Relaxed structures from a DFT study of Nb on Hf's site next to a vacancy of O in HfO2 (P21/c)

They can include metastable forms and reference structures, such as a clean host or a free molecule. Learned potentials proposed many of the starting structures, and made any amorphous part.

A periodic cell (Hf47NbO95, charge +1), relaxed in r2SCAN:
143
Lattice="-4.2421 10.3633 -5.2226 4.2421 10.3633 5.2226 11.0983 -5.1817 -5.2226" pbc="T T T"
Hf 7.738 7.572 -8.935
O 6.169 6.433 -7.876
O 6.681 3.974 -7.688
O 6.678 9.11 -7.729
O 8.482 1.735 -7.022
O 3.395 6.901 -7.024
O 8.459 6.857 -6.992
Hf 5.092 8.009 -6.779
Hf 5.096 2.818 -6.742
Hf -0.02 7.995 -6.744
Nb 7.318 5.436 -6.362
Hf 7.31 0.226 -6.307
Hf 2.194 5.404 -6.314
Hf 2.195 10.583 -6.313
Hf 7.323 10.582 -6.316
O 9.036 -0.851 -6.038
O 3.922 4.32 -6.032
O 8.975 4.313 -6.004
O -1.202 9.499 -6.027
O 3.918 9.511 -6.046
O 9.022 9.469 -6.024
O 10.838 -3.84 -5.308
O 10.854 1.34 -5.338
O 5.743 1.363 -5.329
O 0.631 6.516 -5.332
O 10.838 6.516 -5.336
O 0.622 11.697 -5.329
O 5.748 11.675 -5.338
O 10.852 11.691 -5.344
O 6.247 3.906 -5.122
O 6.185 8.93 -5.128
O 1.113 9.032 -5.11
O 8.007 6.038 -4.466
O 8.051 0.874 -4.408
O 2.972 6.076 -4.437
O -2.183 11.239 -4.401
O 2.938 11.231 -4.411
O 8.043 11.205 -4.407
Hf 9.775 -0.199 -4.145
Hf 4.64 4.923 -4.128
Hf 9.761 4.964 -4.131
Hf 4.653 10.142 -4.139
Hf -0.455 10.152 -4.132
Hf 9.784 10.153 -4.133
Hf 9.76 15.326 -4.139
Hf 6.877 2.388 -3.697
Hf 11.986 2.378 -3.702
Hf 1.76 7.558 -3.703
Hf 6.916 7.56 -3.711
Hf 11.988 7.553 -3.697
Hf 1.766 12.737 -3.698
Hf 6.877 12.73 -3.695
Hf 11.999 12.735 -3.702
O 8.612 -1.729 -3.432
O 3.479 3.45 -3.418
O 8.589 3.472 -3.407
O 8.62 8.631 -3.422
O -1.639 8.654 -3.409
O 3.472 8.654 -3.42
O -1.641 13.81 -3.404
O 3.482 13.822 -3.416
O 8.617 13.806 -3.425
O 5.327 6.448 -2.832
O 5.302 1.259 -2.722
O 10.417 1.259 -2.726
O 0.184 6.448 -2.722
O 10.406 6.438 -2.726
O 0.181 11.624 -2.717
O 5.303 11.622 -2.725
O 10.42 11.638 -2.727
O 5.31 16.804 -2.72
O 5.799 -1.257 -2.498
O 0.679 3.929 -2.5
O 5.787 3.921 -2.494
O 10.908 3.925 -2.499
O 0.678 9.11 -2.496
O 5.802 9.114 -2.506
O 10.914 9.118 -2.498
O 0.675 14.289 -2.493
O 5.801 14.289 -2.499
O 2.494 1.724 -1.796
O 7.612 1.732 -1.803
O 12.731 1.714 -1.802
O 2.517 6.892 -1.819
O 7.629 6.896 -1.808
O 12.719 6.912 -1.795
O 2.498 12.091 -1.796
O 7.618 12.096 -1.796
O 2.503 17.275 -1.805
Hf -0.897 2.812 -1.524
Hf 4.221 2.798 -1.51
Hf 9.339 2.801 -1.518
Hf -0.901 7.998 -1.523
Hf 4.228 7.997 -1.541
Hf 9.345 7.995 -1.516
Hf -0.862 13.18 -1.511
Hf 4.225 13.172 -1.521
Hf 1.322 0.217 -1.079
Hf 1.328 5.404 -1.094
Hf 6.453 5.395 -1.1
Hf 11.549 5.396 -1.089
Hf 1.328 10.58 -1.087
Hf 6.44 10.582 -1.089
Hf 1.336 15.769 -1.096
O 3.041 4.306 -0.805
O 8.163 4.311 -0.803
O 13.275 4.315 -0.808
O 3.043 9.485 -0.808
O 8.167 9.504 -0.814
O 3.052 14.684 -0.809
O 4.876 6.508 -0.153
O 9.986 6.519 -0.108
O 4.862 11.697 -0.107
O 0.248 3.846 0.109
O 5.359 3.845 0.116
O 10.474 3.837 0.115
O 0.217 9.037 0.111
O 5.358 9.028 0.109
O 10.478 9.037 0.116
O 0.25 14.208 0.107
O 5.366 14.213 0.116
O 0.239 19.39 0.124
O 2.066 6.049 0.806
O 7.18 6.046 0.805
O 12.293 6.045 0.816
O 2.057 11.222 0.814
O 7.175 11.23 0.813
O 2.067 16.419 0.809
Hf 3.784 4.962 1.081
Hf 8.902 4.962 1.092
Hf 3.786 10.142 1.09
Hf 8.898 10.152 1.091
Hf 3.789 15.328 1.09
Hf 6.009 7.556 1.511
Hf 11.113 7.558 1.523
Hf 5.989 12.729 1.526
O 2.606 8.638 1.805
O 7.729 8.641 1.801
O 2.611 13.818 1.8
O 4.437 6.44 2.48
O 4.421 11.619 2.51
O 4.923 9.108 2.727
Hf 3.356 7.989 3.696

A periodic cell (Hf47NbO95, net moment 1 μB), relaxed in r2SCAN:
143
Lattice="-4.2421 10.3633 -5.2226 4.2421 10.3633 5.2226 11.0983 -5.1817 -5.2226" pbc="T T T"
Hf 7.752 7.554 -8.913
O 6.158 6.44 -7.89
O 6.658 3.959 -7.719
O 6.678 9.113 -7.72
O 8.479 1.728 -7.022
O 3.391 6.904 -7.016
O 8.494 6.887 -7.038
Hf 5.118 7.989 -6.753
Hf 5.106 2.824 -6.746
Hf -0.02 7.991 -6.745
Hf 7.309 0.22 -6.31
Hf 2.199 5.405 -6.31
Nb 7.249 5.466 -6.279
Hf 2.198 10.579 -6.311
Hf 7.319 10.584 -6.314
O 9.035 -0.859 -6.034
O 3.91 4.308 -6.033
O 9.016 4.314 -6
O -1.197 9.498 -6.034
O 3.917 9.504 -6.039
O 9.03 9.493 -6.034
O 10.843 -3.845 -5.31
O 5.739 1.342 -5.336
O 10.85 1.344 -5.334
O 0.628 6.517 -5.332
O 10.846 6.518 -5.333
O 0.622 11.699 -5.334
O 5.742 11.684 -5.335
O 10.849 11.698 -5.341
O 6.238 3.855 -5.105
O 1.113 9.029 -5.108
O 6.188 8.971 -5.119
O 8.05 0.864 -4.407
O 7.991 6.02 -4.43
O 2.964 6.068 -4.429
O -2.175 11.233 -4.418
O 2.933 11.232 -4.409
O 8.039 11.207 -4.404
Hf 9.777 -0.211 -4.137
Hf 4.659 4.939 -4.142
Hf 9.761 4.953 -4.147
Hf -0.455 10.149 -4.132
Hf 4.647 10.146 -4.137
Hf 9.78 10.147 -4.135
Hf 9.77 15.325 -4.123
Hf 6.875 2.375 -3.699
Hf 11.987 2.377 -3.701
Hf 1.756 7.553 -3.698
Hf 6.891 7.561 -3.729
Hf 11.985 7.553 -3.699
Hf 1.761 12.742 -3.698
Hf 6.875 12.731 -3.693
Hf 11.987 12.746 -3.694
O 8.616 -1.735 -3.425
O 3.487 3.443 -3.427
O 8.589 3.462 -3.405
O -1.635 8.646 -3.416
O 8.619 8.619 -3.438
O 3.47 8.651 -3.419
O -1.629 13.817 -3.429
O 3.484 13.823 -3.418
O 8.597 13.812 -3.427
O 5.315 6.452 -2.811
O 5.302 1.255 -2.725
O 10.416 1.258 -2.723
O 0.189 6.437 -2.723
O 10.409 6.435 -2.728
O 0.195 11.621 -2.725
O 5.298 11.624 -2.722
O 10.415 11.627 -2.727
O 5.31 16.804 -2.721
O 5.797 -1.257 -2.498
O 0.68 3.924 -2.496
O 5.791 3.926 -2.495
O 10.908 3.923 -2.498
O 0.679 9.109 -2.494
O 5.798 9.116 -2.505
O 10.911 9.112 -2.497
O 0.678 14.291 -2.499
O 5.797 14.291 -2.497
O 2.497 1.727 -1.799
O 7.612 1.728 -1.796
O 12.728 1.723 -1.798
O 2.511 6.9 -1.81
O 7.622 6.898 -1.807
O 12.722 6.909 -1.794
O 2.501 12.093 -1.795
O 7.618 12.092 -1.798
O 2.501 17.271 -1.804
Hf -0.893 2.809 -1.517
Hf 4.222 2.805 -1.518
Hf 9.337 2.804 -1.519
Hf -0.915 8.016 -1.512
Hf 4.227 7.998 -1.539
Hf 9.339 7.985 -1.524
Hf -0.894 13.164 -1.526
Hf 4.224 13.174 -1.52
Hf 1.324 0.218 -1.083
Hf 1.322 5.405 -1.091
Hf 6.452 5.399 -1.103
Hf 11.552 5.395 -1.088
Hf 1.326 10.582 -1.087
Hf 6.443 10.584 -1.091
Hf 1.325 15.764 -1.091
O 3.046 4.317 -0.816
O 8.162 4.313 -0.804
O 13.276 4.315 -0.807
O 3.049 9.494 -0.811
O 8.166 9.499 -0.819
O 3.048 14.685 -0.809
O 4.876 6.513 -0.146
O 9.984 6.515 -0.111
O 4.866 11.7 -0.108
O 0.248 3.849 0.114
O 5.36 3.847 0.112
O 10.472 3.839 0.115
O 0.25 9.036 0.12
O 5.359 9.027 0.109
O 10.477 9.028 0.116
O 0.248 14.21 0.112
O 5.36 14.214 0.118
O 0.245 19.393 0.114
O 7.179 6.045 0.807
O 12.289 6.04 0.819
O 2.067 6.051 0.808
O 2.065 11.228 0.813
O 7.175 11.222 0.814
O 2.061 16.417 0.812
Hf 3.789 4.965 1.079
Hf 8.903 4.964 1.091
Hf 3.788 10.145 1.088
Hf 8.902 10.147 1.086
Hf 3.783 15.33 1.093
Hf 6.008 7.555 1.514
Hf 11.125 7.556 1.528
Hf 5.998 12.734 1.525
O 2.612 8.639 1.803
O 7.73 8.635 1.797
O 2.61 13.819 1.804
O 4.434 6.441 2.484
O 4.424 11.618 2.508
O 4.926 9.108 2.723
Hf 3.355 7.993 3.699

A periodic cell (Hf47NbO95, charge -1, net moment 2 μB), relaxed in r2SCAN:
143
Lattice="-4.2421 10.3633 -5.2226 4.2421 10.3633 5.2226 11.0983 -5.1817 -5.2226" pbc="T T T"
Hf 7.759 7.533 -8.891
O 6.124 6.47 -7.938
O 6.646 3.906 -7.759
O 6.674 9.119 -7.715
O 8.481 1.716 -7.027
O 3.38 6.902 -7.012
O 8.496 6.937 -7.037
Hf 5.111 2.833 -6.749
Hf -0.02 7.988 -6.746
Hf 5.133 7.962 -6.737
Hf 7.309 0.216 -6.312
Hf 2.197 5.401 -6.306
Hf 2.204 10.574 -6.308
Hf 7.314 10.586 -6.314
Nb 7.175 5.475 -6.228
O 9.036 -0.868 -6.03
O 3.877 4.285 -6.02
O 9.012 4.295 -5.998
O -1.191 9.499 -6.039
O 3.917 9.496 -6.031
O 9.037 9.516 -6.035
O 10.852 -3.853 -5.325
O 5.736 1.317 -5.341
O 10.848 1.344 -5.333
O 0.622 6.517 -5.331
O 10.861 6.519 -5.336
O 0.625 11.699 -5.336
O 5.736 11.689 -5.336
O 10.848 11.708 -5.339
O 6.21 3.803 -5.104
O 1.115 9.026 -5.107
O 6.198 8.991 -5.111
O 8.052 0.863 -4.409
O 2.956 6.064 -4.42
O 8.065 6.088 -4.4
O -2.167 11.228 -4.424
O 2.931 11.23 -4.406
O 8.042 11.223 -4.411
Hf 4.673 4.958 -4.154
Hf 9.747 4.96 -4.162
Hf 9.777 -0.224 -4.129
Hf -0.455 10.146 -4.132
Hf 4.647 10.144 -4.137
Hf 9.777 10.148 -4.133
Hf 9.781 15.325 -4.116
Hf 6.871 2.365 -3.702
Hf 11.983 2.381 -3.703
Hf 1.754 7.55 -3.694
Hf 6.888 7.56 -3.73
Hf 11.985 7.552 -3.698
Hf 1.755 12.743 -3.698
Hf 6.872 12.733 -3.693
Hf 11.976 12.755 -3.692
O 8.606 -1.73 -3.423
O 3.492 3.442 -3.426
O 8.581 3.464 -3.403
O -1.628 8.635 -3.425
O 3.468 8.649 -3.416
O 8.611 8.647 -3.419
O -1.623 13.827 -3.438
O 3.482 13.82 -3.422
O 8.57 13.834 -3.419
O 5.311 6.456 -2.793
O 5.302 1.255 -2.725
O 10.414 1.261 -2.725
O 0.194 6.429 -2.723
O 10.419 6.439 -2.723
O 0.196 11.619 -2.728
O 5.294 11.627 -2.724
O 10.411 11.612 -2.726
O 5.303 16.803 -2.722
O 5.794 -1.257 -2.496
O 0.683 3.921 -2.491
O 5.795 3.933 -2.496
O 10.906 3.923 -2.499
O 0.678 9.109 -2.495
O 5.79 9.123 -2.5
O 10.918 9.104 -2.493
O 0.684 14.295 -2.503
O 5.787 14.292 -2.496
O 2.501 1.73 -1.798
O 7.613 1.724 -1.794
O 12.725 1.729 -1.801
O 2.507 6.905 -1.803
O 7.617 6.906 -1.793
O 12.733 6.902 -1.796
O 2.5 12.093 -1.797
O 7.62 12.081 -1.806
O 2.498 17.271 -1.801
Hf -0.886 2.806 -1.512
Hf 4.224 2.811 -1.524
Hf 9.335 2.808 -1.523
Hf -0.923 8.02 -1.509
Hf 4.227 7.998 -1.536
Hf 9.34 7.984 -1.524
Hf -0.915 13.159 -1.528
Hf 4.221 13.174 -1.521
Hf 1.326 0.219 -1.088
Hf 1.318 5.404 -1.086
Hf 6.449 5.403 -1.103
Hf 11.552 5.396 -1.088
Hf 1.324 10.582 -1.088
Hf 6.446 10.585 -1.093
Hf 1.319 15.761 -1.087
O 3.049 4.324 -0.819
O 8.158 4.314 -0.804
O 13.274 4.312 -0.804
O 3.053 9.499 -0.813
O 8.162 9.493 -0.81
O 3.045 14.684 -0.812
O 4.876 6.516 -0.14
O 9.98 6.51 -0.111
O 4.871 11.7 -0.113
O 0.249 3.846 0.12
O 5.36 3.848 0.11
O 10.467 3.841 0.113
O 0.263 9.037 0.115
O 5.36 9.026 0.111
O 10.476 9.019 0.116
O 0.247 14.214 0.119
O 5.351 14.213 0.121
O 0.252 19.397 0.098
O 7.175 6.041 0.813
O 12.288 6.041 0.814
O 2.067 6.055 0.809
O 2.074 11.232 0.811
O 7.175 11.22 0.816
O 2.058 16.409 0.812
Hf 3.789 4.966 1.082
Hf 8.902 4.965 1.091
Hf 3.792 10.147 1.086
Hf 8.905 10.144 1.085
Hf 3.776 15.33 1.095
Hf 6.006 7.554 1.517
Hf 11.132 7.552 1.532
Hf 6.007 12.74 1.524
O 2.612 8.643 1.8
O 7.728 8.631 1.797
O 2.613 13.816 1.807
O 4.431 6.444 2.487
O 4.432 11.618 2.502
O 4.928 9.108 2.718
Hf 3.353 7.996 3.697
